Simulation summary

DFT-r2SCAN gives ZrRh5In4 in P4/mmm an unscreened intraband plasma energy of 3.66 eV, a lowest of the three principal unscreened plasma energies of 2.64 eV, a lowest plasmon frequency of 12.46 eV, a solar absorptance αs (opaque) of 48 %, a visible transmittance T_vis at a film thickness of 10 nm of 30 % and a hyperbolic bandwidth of 0.00 eV.
DFT-r2SCAN predicts that Tl2CaP4O12 in I-4 has a per-atom electron population of the occupied Tl(6s) states of 1.9, a band center ε_6s − E_VBM of occupied Tl states of -2.06 eV, a per-atom electron population of the occupied Tl(6p) states of 0.5, a band center ε_6p − E_VBM of occupied Tl states of -3.40 eV, a per-atom electron population of the occupied P(3p) states of 1.1 and a band center ε_3p − E_VBM of occupied P states of -6.00 eV.
r2SCAN+rVV10 gives C8H8BrNO2 in P21/c an average Bader charge of C of 0.39 e, an average Bader charge of H of 0.08 e, an average Bader charge of O of -1.19 e, an average Bader charge of N of -1.26 e and an average Bader charge of Br of -0.07 e.
r2SCAN+U predicts that K3Co2F7 in C2 has a Pugh's ductility index (B/G) of 2.18, a speed of sound (longitudinal) of 5.35 km s⁻¹, a shear wave velocity of 2.86 km s⁻¹, an average sound speed v_avg of 3.19 km s⁻¹, a Debye temperature of 389 K and a κL,min of 1.0 W/mK.
DFT-r2SCAN gives La2Ni3 in Cmcm a mean La Bader volume of 23.2 Å³ and a mean Ni Bader volume of 18.9 Å³.
DFT-r2SCAN predicts that MgAg3Au in Cmcm has a real part of the dielectric function at 633 nm of -18 and an imaginary permittivity ε″ at 633 nm of 4.0.
DFT-r2SCAN predicts that MgAu4Al3 in I4/mmm has an imaginary part of the interband dielectric function at 3 eV of 5.4 and an imaginary part of the interband dielectric function at 5 eV of 2.6.
DFT-r2SCAN gives Mg4HfZn5 in P4/mmm a density of electronic states at εF of 0.30 per eV per atom.
DFT-r2SCAN predicts that CaRh6Sn6 in Immm has a partial DOS of Ca 3d states at EF per eV and Ca atom of 0.16, a partial DOS of Rh 4d states at EF per eV and Rh atom of 0.30, a partial DOS of Sn 5s states at EF per eV and Sn atom of 0.019 and a partial DOS of Sn 5p states at EF per eV and Sn atom of 0.23.
DFT-r2SCAN gives Ca2AuN in R3m a Ca–N nearest-neighbor distance of 2.42 Å and a Ca–Au nearest-neighbor distance of 3.11 Å.
r2SCAN+rVV10 predicts that C15H11ClN2O3 in P-1 has a hole effective mass along a direction 13° from [110] of 46 mₑ.
DFT-r2SCAN predicts that ZnGa5Al2 in P-1 has an average Bader charge of Zn of -0.03 e, an average Bader charge of Ga of -0.27 e and an average Bader charge of Al of 0.69 e.
r2SCAN+U+rVV10 gives RbKCoBr4 in P21/m an electron DOS mass mde of 13 mₑ, a conduction-band effective DOS at 300 K of 1.1e+21 cm^-3, a gap to the next-higher conduction band in the same spin channel of 0.00 eV, an effective hole mass of 6.6 mₑ, a mdh* of 5.9 mₑ and an effective density of states for holes at T = 300 K of 3.6e+20 cm^-3.
DFT-r2SCAN gives Co6GeB2 in Immm a nearest-neighbour spacing d(B–B) of 1.78 Å, a Co–B nearest-neighbor distance of 2.00 Å and a Co–Ge nearest-neighbor distance of 2.29 Å.
DFT-HSE06 predicts that Na3SbO4 in P2/c has a calculated band gap of 4.2 eV.
DFT-r2SCAN predicts that Cs2ZrAs2O6 in P-3m1 has an atomic volume of 19 Å³/atom.
DFT-r2SCAN gives Ba3Ag2Sn7 in Cmmm an Ag–Sn nearest-neighbor distance of 2.76 Å and a Ba–Sn nearest-neighbor distance of 3.48 Å.
DFT-r2SCAN gives Li4HfS4 in C2/m an average Bader charge of Li of 0.89 e, an average Bader charge of Hf of 2.28 e and an average Bader charge of S of -1.46 e.
r2SCAN+rVV10 gives NaTl2AlBr6 in P-3m1 a magnitude of the Br quadrupole coupling constant of 136 MHz and a highest nuclear quadrupole resonance frequency of bromine of 69.0 MHz.
r2SCAN+rVV10 gives Cs2LiAgSe2 in Ibam a Li–Se nearest-neighbor distance of 2.67 Å, an Ag–Se nearest-neighbor distance of 2.78 Å and a Cs–Se nearest-neighbor distance of 3.55 Å.
DFT-r2SCAN gives Sc3HfCo4 in Pmmm a magnetic moment per atom of 0.2 μ_B/atom.
DFT-r2SCAN gives the 119Sn Mössbauer spectrum of SrAgSn3 in I4mm a mean IS (vs. CaSnO3 or SnO2) of 2.29 mm/s.
r2SCAN+rVV10 gives Fr2ZrBr6 in Fm-3m a principal EFG component Vzz at the Fr site of 0.00 ×10²¹ V/m², a principal EFG component Vzz at the Zr site of 0.00 ×10²¹ V/m², a principal EFG component Vzz at the Br site of 11.5 ×10²¹ V/m², a ηQ(Br) of 0.00, a magnitude of the Br quadrupole coupling constant of 86.1 MHz and a highest nuclear quadrupole resonance frequency of bromine of 43.1 MHz.
DFT-r2SCAN gives Hf4C2BiAs in P-6m2 an atomic volume of 17 Å³/atom.